{"compound": "nickel dioxide (NiO2)", "system": "two-dimensional crystal, two layers, turned 180°, O over Ni", "method": "HISS", "conduction band minimum below the vacuum level [eV]": 6.89}
{"compound": "Ca6S5", "space_group": "C2/m, #12", "method": "HSE06", "calculated bandgap [eV]": 0.95}